rearranged NH2/NH-functionalized a-Si3N4 surface, one impact of a neutral 5 eV H atom, normal impact, aimed 0.1 Å from the top Si atom, perpendicular distances of the path 0.60 Å to H 0.7 Å above the top and 0.66 Å to N level with the top, slab temperature 0 K, depth zero at the host's highest atom, positive into the slab, negative above; r2SCAN molecular dynamics (remark: one trajectory, not a mean; a learned potential made the glass); instantaneous separation r between the projectile and its nearest neighbour at 12 fs: 1.14 Å; instantaneous separation r between the projectile and its nearest neighbour at 15.6 fs: 1.15 Å; instantaneous separation r between the projectile and its nearest neighbour at 67.9 fs: 1.27 Å; instantaneous separation r between the projectile and its nearest neighbour at 123.2 fs: 0.98 Å; instantaneous separation r between the projectile and its nearest neighbour at 165.7 fs: 1.05 Å; instantaneous separation r between the projectile and its nearest neighbour at 230 fs: 1.11 Å